Sc2Ga3 in Immm / DFT (r2SCAN) / volume per atom: 18.7 Å³ per atom
C6Br6 in P21/c, -0.75% biaxial strain in the (100) plane / r2SCAN+D3(BJ) / volume per atom: 20.8 Å³ per atom
Ga2Al2N3Sb in R3m / DFT-PBEsol / volume per atom: 14.2 Å³ per atom
Pb2CaB6O12 in R-3 / r2SCAN+rVV10 / volume per atom: 11.6 Å³ per atom
rock salt indium(II) selenide in Fm-3m, #225, at 1.5 GPa / DFT (LDA) / volume per atom: 23.3 Å³ per atom
monoclinic TcPdO₄ (technetium palladium oxide) in P2₁/c, #14 / DFT-PBEsol / volume per atom: 10.8 Å³ per atom
monoclinic hafnium triselenide (HfSe₃) in P2₁/m, #11, +1.5% uniaxial strain along [010] / r2SCAN+D3(BJ) / volume per atom: 23.6 Å³ per atom
Zn3Hg5Se4Te4 in Cm / DFT-PBEsol / volume per atom: 29.1 Å³ per atom